Calculated properties

compound & symmetry & functional & net magnetic moment [μB/atom] \\
\hline
Ba$_2$VS$_2$Se$_2$ & No. 139 & PBEsol+SOC & 0.13 \\